Computed values

Within r2SCAN, Sr2RuO5 (space group Pnma) is found to have a calculated least direct gap of 0.28 eV.
Within r2SCAN+rVV10, RhNbF8 (space group C2/m) is found to have a calculated least direct gap of 0.70 eV.
Ba$_{5}$O$_{13}$Tc$_{2}$Ti$_{2}$ (space group Cmcm) was studied in HSE06, where its calculated least direct gap equals 1.97 eV.
BaLa$_{2}$MnO$_{6}$ (space group P2$_{1}$) was studied in r2SCAN+U, where its calculated least direct gap equals 2.80 eV.
HO$_{10}$V$_{4}$ (space group Aem2) was studied in r2SCAN+U, where its calculated least direct gap equals 0.87 eV.
Within HSE06+D3, RuNbO5 (space group P21/c) is found to have a calculated least direct gap of 1.38 eV and a density of 5.92 g/cm³.
Within r2SCAN, BaSnSb2S6 (space group Pmn21) is found to have a calculated least direct gap of 0.44 eV.
MoO$_{7}$ScV (space group P$\bar{1}$) was studied in r2SCAN+rVV10, where its calculated least direct gap equals 3.54 eV.